Y2InN3 in I4/mmm, neutral Y_In, vs. pure elements, 30 atoms/cell | RPBE (remark: doubtful: it includes the strain energy of another functional's geometry) | defect formation energy: -3.88 eV
GaSc3O6 in R-3, neutral Sc vacancy (site 1 of 2), 40-atom cell, from the pure elements | r²SCAN | defect formation energy: 15.04 eV
TaNb5As6 in P-6m2, neutral As vacancy (site 3 of 3), 36-atom cell, from the pure elements | SevenNet-l3i5 (machine-learned potential) | defect formation energy: 3.30 eV
TiHf2NbO8 in C2/m, neutral V_O (next to 1 Hf, 1 Nb and 1 Ti), vs. pure elements, 36 atoms/cell | SevenNet-l3i5 (machine-learned potential) | defect formation energy: 5.66 eV
willemite-II Si3N4 in I-43d, neutral Li interstitial, 28-atom cell, N-rich | GGA-PBE (remark: doubtful: it includes the strain energy of another functional's geometry) | defect formation energy: 4.65 eV
FeNi4 in I4/m, neutral Fe-on-Ni antisite, 30-atom cell, Fe-rich | SevenNet-0 (machine-learned potential) | defect formation energy: -0.08 eV
TaWSSe3 in P3m1, neutral O interstitial, 24-atom cell, from the pure elements | GGA-PBE (remark: doubtful: it includes the strain energy of another functional's geometry) | defect formation energy: -0.98 eV
monoclinic LaTaO4 in P21/c, neutral O vacancy (site 3 of 4), 24-atom cell, from the pure elements | MACE-MPA-0+D3(BJ) (machine-learned potential) | defect formation energy: 6.82 eV